{"compound": "NaGaAs", "space_group": "C2/m", "system": "-3% biaxial strain parallel to (001)", "method": "r2SCAN", "elastic strain energy [meV atom⁻¹]": 10.96, "avg. in-plane stress (+ = tension) [GPa]": -2.647}
{"compound": "ordered Ge0.25Sn0.625Si0.125", "space_group": "Cmm2", "system": "+3% biaxial strain parallel to (001)", "method": "GFN1-xTB (tight binding)", "remark": "doubtful: it relaxed to a cell whose proportions differ from the given one's by over 8%", "elastic strain energy [meV atom⁻¹]": 7.554, "avg. in-plane stress (+ = tension) [GPa]": 1.210}
{"compound": "ordered Hg0.6Zn0.4Te", "space_group": "I-4m2", "system": "under uniaxial strain of +2.4% in the [001] direction, other dimensions fixed", "method": "Stillinger-Weber (force field)", "elastic strain energy [meV atom⁻¹]": 3.452, "uniaxial normal stress (compression negative) [GPa]": 1.456}
{"compound": "chalcopyrite zinc tin arsenide", "system": "uniaxial strain ε = -1.6% along [001]", "method": "PET-OMat-S+D3(BJ) (machine-learned potential)", "elastic strain energy [meV atom⁻¹]": 0.947, "uniaxial normal stress (compression negative) [GPa]": -0.746}
{"compound": "MgPb5SSe5", "space_group": "P2/m", "system": "+4.5% biaxial strain in the (001) plane", "method": "PBEsol", "elastic strain energy [meV atom⁻¹]": 23.05, "avg. in-plane stress (+ = tension) [GPa]": 2.944}
{"compound": "WSTe", "space_group": "P-3m1", "system": "+1.6% biaxial strain parallel to (0001)", "method": "rev-vdW-DF2", "elastic strain energy [meV atom⁻¹]": 6.442, "avg. in-plane stress (+ = tension) [GPa]": 3.154}
{"compound": "Mg2SO", "space_group": "Cmmm", "system": "[010], [100] shear strain component = +3.6%", "method": "OFR2", "elastic strain energy [meV atom⁻¹]": 0.875, "shear stress τ [GPa]": 0.485}
{"compound": "ordered Cd0.5Hg0.5Se0.5Te0.5", "space_group": "Pm", "system": "under uniaxial strain of +1.6% in the [001] direction, other dimensions fixed", "method": "r2SCAN", "elastic strain energy [meV atom⁻¹]": 1.713, "uniaxial normal stress (compression negative) [GPa]": 1.053}
{"compound": "Cd4Zn2SeS3Te2", "space_group": "C2", "system": "-4.5% (001) biaxial strain, out-of-plane dimension fixed", "method": "PBEsol", "elastic strain energy [meV atom⁻¹]": 43.67, "avg. in-plane stress (+ = tension) [GPa]": -6.580}
{"compound": "Ti3Ir2Pt", "space_group": "P4/mmm", "system": "+1.2% biaxial strain parallel to (001)", "method": "LDA", "remark": "doubtful", "elastic strain energy [meV atom⁻¹]": 4.949}
{"compound": "ZnTe", "space_group": "P6422", "system": "+2.4% biaxial strain in the (11-20) plane", "method": "PBEsol", "elastic strain energy [meV atom⁻¹]": 8.688, "avg. in-plane stress (+ = tension) [GPa]": 2.361}
{"compound": "Fr2NbOF5", "space_group": "I4mm", "system": "uniaxial strain ε = -4.5% along [100]", "method": "PBEsol", "elastic strain energy [meV atom⁻¹]": 1.927, "uniaxial normal stress (compression negative) [GPa]": -0.600}